Simulation summary

Compound & Symmetry & Theory & Average Mo-site bond length (first coordination sphere) [Å] \\
\hline
TiMo2NiSi4 & Pm & PBEsol & 2.783 \\